rock-salt SrPo; r2SCAN+rVV10; net spin moment 0.0 Bohr magnetons per atom
NiPtP4 [P21/c]; r2SCAN+rVV10; net spin moment 0.0 Bohr magnetons per atom
TaNa2AsO6 [#225]; r²SCAN; net spin moment 0.0 Bohr magnetons per atom
Pd3Na2S4 [#69]; r2SCAN+rVV10; net spin moment 0.0 Bohr magnetons per atom
Zn2CuSc [#225]; r²SCAN; net spin moment 0.0 Bohr magnetons per atom
SnKP [#186]; r2SCAN+rVV10; net spin moment 0.0 Bohr magnetons per atom
Ni2CeKSb2 [#164]; GGA-PBE; net spin moment 0.0 Bohr magnetons per atom
rock-salt GeSe; r2SCAN+rVV10; net spin moment 0.0 Bohr magnetons per atom